Calculated properties

When gaseous In(EtCp)Me2 (name: (ethylcyclopentadienyl)dimethylindium) is calculated with G0W0@ωB97X-D3(BJ)//ωB97X-D3(BJ) (remark: not checked against measurements), the binding energy of occupied level 14 (counted from the highest, with levels of like energy grouped) is 20.1 eV, the binding energy of occupied level 15 (counted from the highest, with levels of like energy grouped) is 21.5 eV, the binding energy of occupied level 16 (counted from the highest, with levels of like energy grouped) is 21.9 eV, the binding energy of occupied level 17 (counted from the highest, with levels of like energy grouped) is 23.8 eV, the binding energy of occupied level 18 (counted from the highest, with levels of like energy grouped) is 23.9 eV and the binding energy of occupied level 19 (counted from the highest, with levels of like energy grouped) is 24.5 eV.
We ran G0W0@ωB97X-D3(BJ)//ωB97X-D3(BJ) on gaseous Li(MeCp) (name: (methylcyclopentadienyl)lithium) (remark: not checked against measurements) and found that its binding energy of occupied level 14 (counted from the highest, with levels of like energy grouped) is 23.3 eV and its binding energy of occupied level 15 (counted from the highest, with levels of like energy grouped) is 26.0 eV.
When gaseous Sn(NEtMe)2 (name: bis(ethylmethylamido)tin) is calculated with G0W0@ωB97X-D3(BJ)//ωB97X-D3(BJ) (remark: not checked against measurements), the binding energy of occupied level 14 (counted from the highest, with levels of like energy grouped) is 19.1 eV, the binding energy of occupied level 15 (counted from the highest, with levels of like energy grouped) is 21.5 eV, the binding energy of occupied level 16 (counted from the highest, with levels of like energy grouped) is 23.6 eV and the binding energy of occupied level 17 (counted from the highest, with levels of like energy grouped) is 27.0 eV.
When gaseous GaCl2(OSiH3) (name: dichloro(siloxo)gallium) is calculated with G0W0@ωB97X-D3(BJ)//ωB97X-D3(BJ) (remark: not checked against measurements), the binding energy of occupied level 14 (counted from the highest, with levels of like energy grouped) is 28.2 eV, the binding energy of occupied level 15 (counted from the highest, with levels of like energy grouped) is 28.3 eV and the binding energy of occupied level 16 (counted from the highest, with levels of like energy grouped) is 30.8 eV.
When gaseous ZnEtPh (name: ethyl(phenyl)zinc) is calculated with G0W0@ωB97X-D3(BJ)//ωB97X-D3(BJ) (remark: not checked against measurements), the binding energy of occupied level 14 (counted from the highest, with levels of like energy grouped) is 16.6 eV, the binding energy of occupied level 15 (counted from the highest, with levels of like energy grouped) is 17.0 eV, the binding energy of occupied level 16 (counted from the highest, with levels of like energy grouped) is 19.2 eV, the binding energy of occupied level 17 (counted from the highest, with levels of like energy grouped) is 19.9 eV, the binding energy of occupied level 18 (counted from the highest, with levels of like energy grouped) is 23.2 eV and the binding energy of occupied level 19 (counted from the highest, with levels of like energy grouped) is 23.7 eV.
We ran G0W0@ωB97X-D3(BJ)//ωB97X-D3(BJ) on gaseous AlMe2(iBu) (name: isobutyldimethylaluminium) (remark: not checked against measurements) and found that its binding energy of occupied level 14 (counted from the highest, with levels of like energy grouped) is 21.5 eV, its binding energy of occupied level 15 (counted from the highest, with levels of like energy grouped) is 21.9 eV, its binding energy of occupied level 16 (counted from the highest, with levels of like energy grouped) is 22.3 eV and its binding energy of occupied level 17 (counted from the highest, with levels of like energy grouped) is 25.2 eV.
When gaseous Zn(NEt2)2 (name: bis(diethylamido)zinc) is calculated with G0W0@ωB97X-D3(BJ)//ωB97X-D3(BJ) (remark: not checked against measurements), the binding energy of occupied level 14 (counted from the highest, with levels of like energy grouped) is 15.3 eV, the binding energy of occupied level 15 (counted from the highest, with levels of like energy grouped) is 15.9 eV, the binding energy of occupied level 16 (counted from the highest, with levels of like energy grouped) is 16.4 eV, the binding energy of occupied level 17 (counted from the highest, with levels of like energy grouped) is 16.5 eV, the binding energy of occupied level 18 (counted from the highest, with levels of like energy grouped) is 16.6 eV and the binding energy of occupied level 19 (counted from the highest, with levels of like energy grouped) is 19.0 eV.
We ran G0W0@ωB97X-D3(BJ)//ωB97X-D3(BJ) on gaseous InCl2(hmds) (name: (bis(trimethylsilyl)amido)dichloroindium) (remark: not checked against measurements) and found that its binding energy of occupied level 14 (counted from the highest, with levels of like energy grouped) is 15.6 eV, its binding energy of occupied level 15 (counted from the highest, with levels of like energy grouped) is 16.8 eV, its binding energy of occupied level 16 (counted from the highest, with levels of like energy grouped) is 22.3 eV, its binding energy of occupied level 17 (counted from the highest, with levels of like energy grouped) is 22.7 eV, its binding energy of occupied level 18 (counted from the highest, with levels of like energy grouped) is 23.2 eV and its binding energy of occupied level 19 (counted from the highest, with levels of like energy grouped) is 23.8 eV.